monoclinic Cd2 Hg1 S4 Zn1 [Pm, No. 6], +3% biaxial strain in the (001) plane by Stillinger-Weber (force field) => energy relative to the unstrained cell 15.80 meV/atom, mean in-plane stress, positive in tension 3.500 GPa
rhombohedral Hg1 S2 Se3 Zn4 [R3m, No. 160], -2.4% biaxial strain in the (10-10) plane by GGA-PBEsol => energy relative to the unstrained cell 9.249 meV/atom, mean in-plane stress, positive in tension -2.698 GPa
hexagonal As1 Be1 Na1 [P63/mmc, No. 194], +2% biaxial strain in the (10-10) plane, other dimensions held by GGA-PBEsol => energy relative to the unstrained cell 4.445 meV/atom, mean in-plane stress, positive in tension 2.141 GPa
cubic Ge1 Mg2 Se4 [Fd-3m, No. 227], +0.75% biaxial strain in the (001) plane by mBEEF => energy relative to the unstrained cell 0.772 meV/atom, mean in-plane stress, positive in tension 0.669 GPa
orthorhombic selenium dioxide [P212121, No. 19], +3.6% shear strain between [100] and [001] by r²SCAN+D3(BJ) => energy relative to the unstrained cell 1.020 meV/atom, shear stress 0.597 GPa
orthorhombic Al2 Ge1 Mn1 [Cmcm, No. 63], -3% biaxial strain in the (010) plane by PET-OMat-S (machine-learned potential) => energy relative to the unstrained cell 18.54 meV/atom, mean in-plane stress, positive in tension -7.034 GPa
orthorhombic Mo2 Ni1 Rh1 [Pmmn, No. 59], +1.5% biaxial strain in the (001) plane by MACE-MPA-0 (machine-learned potential) => energy relative to the unstrained cell 9.098 meV/atom, mean in-plane stress, positive in tension 6.696 GPa
orthorhombic Ga1 In5 Sb6 [C222, No. 21], +1% biaxial strain in the (010) plane by GGA-PBEsol => energy relative to the unstrained cell 1.077 meV/atom, mean in-plane stress, positive in tension 0.550 GPa